Computed values

| formula | system | method | maximum Br–Ga–O valence angle [degrees] |
|---|---|---|---|
| gaseous GaBr3(OMe2)⁺ | doublet, cation of: tribromo(dimethyl ether)gallium | ωB97X-D3(BJ) | 111 |